DFT results

* wurtzite-phase Al0.67Sc0.33N(0001) layer between two molybdenum (110) contacts held at the same potential, 8 cation planes thick, ordered alloy with zigzag chains of the rarer cation, bcc Mo strained to fit the film, abrupt single-domain model, with Al in place of all the outermost cations at its top interface, polarized away from the top interface, at the interface that the polarization points toward: r²SCAN+rVV10 (remark: not checked against measurements) areal number density of film N to electrode Mo contacts 1.2 per nm², minimum distance between N in the film and Mo in the electrode 2.61 angstrom, mean separation of film N and electrode Mo atoms in contact across the interface 2.61 angstrom, areal number density of film Al to electrode Mo contacts 14.5 per nm², minimum distance between Al in the film and Mo in the electrode 2.76 angstrom, mean separation of film Al and electrode Mo atoms in contact across the interface 2.91 angstrom
* wurtzite-phase Al0.86B0.14N(0001) layer between two molybdenum (111) contacts held at the same potential, 8 cation planes thick, ordered alloy with zigzag chains of the rarer cation, bcc Mo strained to fit the film, abrupt single-domain model, at the interface that the polarization points away from: r²SCAN+rVV10 (remark: not checked against measurements) areal number density of film N to electrode Mo contacts 17.9 per nm², minimum distance between N in the film and Mo in the electrode 1.97 angstrom, mean separation of film N and electrode Mo atoms in contact across the interface 2.31 angstrom, areal number density of film B to electrode Mo contacts 1.8 per nm², minimum distance between B in the film and Mo in the electrode 2.42 angstrom, mean separation of film B and electrode Mo atoms in contact across the interface 2.42 angstrom